Simulation summary

At the transition-state theory on r2SCAN+rVV10 level, triisobutylaluminium adsorbed on OH-terminated amorphous SiO2 (4.1 OH nm⁻²) (1.45 nm² surface unit cell, gas-phase pressure of 10 Pa) (remark: not checked against measurements; one patch of a glass that a learned potential made; the slab has a lower form) shows a log10 of the equilibrium fractional coverage by the intact molecule, ignoring reactions (250 °C) of -1.7.